Simulation summary

According to HSE06, the Na2Si2O5 (110) surface [P2_1/c] (outermost layer O, subsurface Na2O3, from the bulk band edges) has an electron affinity of 1.66 eV. At the r2SCAN level, the half-Heusler VRuSb (111) surface [F-43m] (outermost layer V, subsurface Ru, from the bulk band edges) shows an electron affinity of 3.63 eV. According to HSE06, the BaCuTaS4 (11-2) surface [P2_1/m] (outermost layer CuS, subsurface BaS, from the bulk band edges) has an electron affinity of 3.44 eV. At the r2SCAN level, the (101) surface of Ti2Pt2AlSb [I-42d] (ending in Pt over TiSb, from the bulk band edges) shows an electron affinity of 3.70 eV. At the HSE06 level, the (33-1) surface of MgBe2S3 [Cc] (ending in S over MgBe2S, from the bulk band edges) shows an electron affinity of 2.92 eV. At the r2SCAN level, the MgNi2O4 (110) surface [I4_1/a] (outermost layer half a layer of Mg, subsurface O, from the bulk band edges) shows an electron affinity of 4.89 eV. At the HSE06 level, the (010) surface of β-AgVO3 [Cm] (ending in AgVO3 over AgVO3, from the bulk band edges) shows an electron affinity of 4.56 eV. At the r2SCAN level, the SrZr4(AsO4)6 (10-14) surface [R-3] (outermost layer O, subsurface Zr2O2, from the bulk band edges) shows an electron affinity of 2.67 eV.